{"compound": "tetragonal ZrTi₂Ta", "space_group": "P4/mmm", "method": "r²SCAN", "C_abs/V of a small sphere in water (400–700 nm) [μm²/μm³]": 16, "C_abs/V of a small sphere in water (700–1350 nm) [μm²/μm³]": 4.7}
{"compound": "hexagonal PtZn₅", "space_group": "P6̄2m", "method": "r²SCAN", "reflectance (λ = 450 nm) [%]": 59, "reflectance (λ = 550 nm) [%]": 53, "reflectance (λ = 633 nm) [%]": 61, "reflectance (λ = 650 nm) [%]": 66}
{"compound": "orthorhombic Co₂OF₃", "space_group": "Imma", "method": "r2SCAN+U", "second-order elastic constant C11 [GPa]": 223, "second-order elastic constant C12 [GPa]": 87.9, "second-order elastic constant C13 [GPa]": 116, "second-order elastic constant C22 [GPa]": 199, "second-order elastic constant C23 [GPa]": 36.3, "second-order elastic constant C33 [GPa]": 282}
{"compound": "Tutton salt Rb₂Ni(SeO₄)₂·6H₂O", "method": "r2SCAN+U", "electron DOS effective mass [m_0]": 0.53, "Nc at 300 K [cm⁻³]": 9.7e+18, "separation between the lowest conduction band and the next one of the same spin [eV]": 0.50, "energy distance to the bottom of the conduction band of opposite spin [eV]": 0.01, "hole effective mass mp* [m_0]": 8.6, "valence band DOS mass [m_0]": 5.4}
{"compound": "tetragonal BaAg₂SiO₄", "space_group": "I4̄2m", "method": "r²SCAN", "average atomic basin volume of silver from Bader analysis [Å³]": 18.3, "average atomic basin volume of barium from Bader analysis [Å³]": 22.7, "average atomic basin volume of silicon from Bader analysis [Å³]": 2.9, "average atomic basin volume of oxygen from Bader analysis [Å³]": 13.8}
{"compound": "trigonal La₃Rh₂", "space_group": "P3̄m1", "method": "r²SCAN", "density of states at the Fermi level [per eV per atom]": 0.78}
{"compound": "triclinic Rb₂NiTiS₄", "space_group": "P1̄", "method": "r2SCAN+rVV10", "valence-band effective DOS at 300 K [cm⁻³]": 9.4e+20, "ΔE to next VB (same spin) [eV]": 0.00, "energy distance to the opposite-spin VBM [eV]": 0.01}
{"compound": "orthorhombic ScCuAu₂", "space_group": "Pmmn", "method": "r²SCAN", "second-order elastic constant C44 [GPa]": 42.1, "second-order elastic constant C55 [GPa]": 32.9, "second-order elastic constant C66 [GPa]": 36.0}
{"compound": "CoPd5Se12", "space_group": "C2/m", "method": "r2SCAN+rVV10", "average atomic basin volume of cobalt from Bader analysis [Å³]": 10.3, "average atomic basin volume of palladium from Bader analysis [Å³]": 15.5, "average atomic basin volume of selenium from Bader analysis [Å³]": 23.4}
{"compound": "trigonal PdCu₄Ga", "space_group": "P3̄m1", "method": "r²SCAN", "4d-projected electron count per Pd site in the occupied bands": 9.4, "centre of gravity of the occupied Pd 4d states with respect to the Fermi energy [eV]": -3.42, "3d-projected electron count per Cu site in the occupied bands": 9.8, "centre of gravity of the occupied Cu 3d states with respect to the Fermi energy [eV]": -3.03, "4s-projected electron count per Ga site in the occupied bands": 1.3, "centre of gravity of the occupied Ga 4s states with respect to the Fermi energy [eV]": -7.35}
{"compound": "YCu2Te3", "space_group": "C2/m", "method": "r2SCAN+rVV10", "Cu–Te nearest-neighbor distance [Å]": 2.57, "Y–Cu nearest-neighbor distance [Å]": 2.97}
{"compound": "rhombohedral Cs₄KLiFe₂F₁₂", "space_group": "R3̄m", "method": "r2SCAN+U shifted to the HSE06 gap", "real part of the refractive index at 589 nm with the electric field perpendicular to c": 1.52, "c-axis refractive index at 589 nm": 1.53}
{"compound": "tetragonal PbS₂", "space_group": "I4/mcm", "method": "r²SCAN", "hole effective mass mh* in the (001) plane [m_0]": 0.25, "mh* (∥ c) [m_0]": 0.16}
{"compound": "Eu4OI6", "space_group": "P63mc", "method": "HSE", "theoretical minimum direct band gap [eV]": 3.21, "theoretical band gap in the presence of spin-orbit coupling [eV]": 2.95}
{"compound": "monoclinic PuNb₂O₈", "space_group": "C2/m", "method": "r²SCAN", "hole effective mass mh* at 26° to the [101] axis [m_0]": 2.7, "mh* along b [m_0]": 6.3, "hole effective mass mh* at 6° to the [101̄] axis [m_0]": 20}
{"compound": "triclinic Bi₆Ti₃WO₁₈", "space_group": "P1", "method": "r²SCAN", "modulus of rigidity [GPa]": 51.4, "Young's modulus of elasticity [GPa]": 125, "Poisson's ratio ν": 0.21, "D_calc [g/cm^3]": 8.44, "bulk modulus B [GPa]": 71.6, "universal anisotropy factor AU": 0.60}
{"compound": "trigonal RbCaCrCl₆", "space_group": "P3̄1c", "method": "HSE", "largest sphere-integrated Cr moment magnitude [μB]": 2.78}
{"compound": "monoclinic NiRu₂Ir₃", "space_group": "C2/m", "method": "r²SCAN", "ε2^inter(0.5 eV)": 186, "ε2^inter(0.75 eV)": 146, "ε2^inter(1 eV)": 118, "ε2^inter(1.25 eV)": 80, "ε2^inter(1.5 eV)": 60, "ε2^inter(2 eV)": 39}
{"compound": "La11V4O26", "space_group": "P-1", "method": "r2SCAN+U", "K0 [GPa]": 94}
{"compound": "tetragonal Sc₂MoPt₉", "space_group": "P4/mmm", "method": "r²SCAN", "Mo–Pt nearest-neighbor distance [Å]": 2.76, "shortest Pt–Pt bond length [Å]": 2.76, "Sc–Pt nearest-neighbor distance [Å]": 2.78}
{"compound": "RbNaHfS3", "space_group": "C2/c", "method": "r2SCAN+rVV10", "electron DOS effective mass [m_0]": 2.3, "Nc at 300 K [cm⁻³]": 8.6e+19, "energy separation to the next conduction band [eV]": 0.74, "hole effective mass mp* [m_0]": 1.1, "valence band DOS mass [m_0]": 1.1, "valence-band effective DOS at 300 K [cm⁻³]": 3e+19}
{"compound": "tetragonal Zr₂TiNb", "space_group": "P4/mmm", "method": "r²SCAN", "maximum spin moment within an atomic sphere [μB]": 1.41}
{"compound": "Fr(H2SeO3)(HSeO3)", "space_group": "P1", "method": "r²SCAN", "1s-projected electron count per H site in the occupied bands": 0.4, "centroid of the occupied H 1s PDOS (E_VBM = 0) [eV]": -6.95, "4p-projected electron count per Se site in the occupied bands": 2.2, "centroid of the occupied Se 4p PDOS (E_VBM = 0) [eV]": -4.75, "2p-projected electron count per O site in the occupied bands": 4.9, "centroid of the occupied O 2p PDOS (E_VBM = 0) [eV]": -2.86}
{"compound": "cubic YMgFe₄", "space_group": "F4̄3m", "method": "r²SCAN", "ε2^inter(3 eV)": 12, "ε2^inter(5 eV)": 7.6}